Computed values

According to r2SCAN, monoclinic K3BI6 (C2/m) has an average volume per atom of 47 Å3/atom. According to r2SCAN, orthorhombic ZnAl2Si2 (Pmma) has an E_hull (compound itself excluded from the hull) of 33 meV/atom, a cohesive energy of the solid of 3.57 eV/atom and an electronic DOS g(EF) of 0.20 per eV per atom. According to r2SCAN, orthorhombic ScVO3 (Pnma) has a ΔEf of -3.2 eV/atom. At the PBEsol+DMFT at 600 K, paramagnetic level, tetragonal copper metaborate (CuB2O4) (P4_2/mnm) (double counting: following, bands: pbesol, kelvin: 600) shows a max. long-lived local moment mz (DMFT, PM phase) of 0.90 μ_B and a maximum instantaneous local moment along a single axis (DMFT) of 0.94 μ_B. At the AMSET (on r2SCAN's bands) level, tetragonal SrAg2S2 (I4_1/amd) (light: 405, lifetime: 1, gap: HSE06, bands: semilocal) shows an electron mobility μn in the solar cell of 33.5 cm²/(V s) and a hole mobility μp in the solar cell of 7.4 cm²/(V s). According to r2SCAN, rhombohedral Al2(N3)3N (R-3m) has a density ρ of 0.79 g/cc, an E_hull (compound itself excluded from the hull) of 733 meV/atom and a cohesive energy of the solid of 4.41 eV/atom. At the r2SCAN+rVV10 level, tetragonal BaScInTe4 (I-4) shows a ΔEf of -1.2 eV/atom. At the r2SCAN level, triclinic Ni5B3 (P-1) shows a ΔEf of -0.3 eV/atom. According to r2SCAN, rhombohedral Ga5Ge2Bi (R-3m) has an average volume per atom of 25 Å3/atom. According to r2SCAN+rVV10, trigonal LiMn3V2Te6 (P-31m) has a ΔEf of -0.6 eV/atom. At the r2SCAN+U level, rhombohedral Mn2FeReO6 (R3) shows a calculated direct gap Eg^dir of 0.37 eV. According to r2SCAN, orthorhombic ScCo3Ge3 (Pnma) has a maximum local magnetic moment of 1.16 μ_B, a saturation magnetic polarisation Js of 0.00 T, a magnitude of the spin polarisation of the Fermi-level density of states of 0.00 % and a lowest energy among non-FM spin configurations, referenced to FM of -27.6 meV per magnetic atom. According to r2SCAN, Zr3Nb2Ge3 (C2/m) has a calculated Eg of 0.0 eV. According to r2SCAN, Cs2Ag3ZrF12 (C2) has a net magnetic moment per magnetic atom with unconstrained spin directions of 0.00 μ_B. According to r2SCAN, the (11-20) surface of LaMoN3 (P31c) has a surface formation energy of 0.8 J m-2. According to r2SCAN, the (201) tetragonal Be3Zr2O7 surface (P-42_1m) has a surface formation energy of 1.4 J m-2. At the r2SCAN level, hexagonal HfPdGe (P6_3mc) shows a shear modulus μ of 62 GPa and an E-modulus of 164 GPa. According to r2SCAN, orthorhombic VWNi2 (Cmmm) has an average volume per atom of 12 Å3/atom. At the r2SCAN level, CoIn2 (P4/mmm) (no spin) shows a ΔEf of 0.1 eV/atom. At the r2SCAN+rVV10 level, monoclinic AlTiSe3 (P2_1/m) (remark: the magnetic order is undecided) shows a maximum local magnetic moment of 0.81 μ_B, a saturation magnetic polarisation Js of 0.10 T, a magnitude of the spin polarisation of the Fermi-level density of states of 100 % and a lowest energy among non-FM spin configurations, referenced to FM of 1 meV per magnetic atom. According to r2SCAN, trigonal InTi4N5 (P-31m) has a ΔEf of -1.6 eV/atom. According to r2SCAN+U, CuMn2InO4 (P-3m1) has a density ρ of 5.41 g/cc and an E_hull (compound itself excluded from the hull) of 53 meV/atom. At the r2SCAN+rVV10 level, orthorhombic magnesium tellurite (MgTeO3) (Cmc2_1) shows a ΔEf of -1.9 eV/atom. According to r2SCAN, GaGeSi2N5 (P21/c) has a density ρ of 4.35 g/cc and a cohesive energy of the solid of 5.23 eV/atom.